First-principles data

The band of the Si-O stretch of O bonded to Hf and Si (mixed with the Hf-O stretch of O bonded to Hf and Si; one mode per cell) at the reacting site before the step O-HfI3* + H2O → O-HfI2(OH)* + HI (earlier: HfI4 binds at O-H and loses I as HI) on α-cristobalite SiO2(101) with 4.9 single silanols per nm² (1.6 nm² cell) was studied in rev-vdW-DF2, where its mean internuclear distance r of the bonds taking part in the stretch equals 1.633 Å.

The band of the Hf-O stretch of O bonded to C and Hf (one mode per cell) at the reacting site after the step Si-H* + Hf(MeCp)2Me(OMe) → Si-Hf(MeCp)2(OMe)* + CH4 on Si(100)-(2×1), with one H on each dimer atom (1.2 nm² cell) was studied in r2SCAN+rVV10 (remark: the product may have lower forms), where its mean internuclear distance r of the bonds taking part in the stretch equals 1.928 Å and its longitudinal Cartesian force constant between the bonded atoms equals 20.4 eV/Å².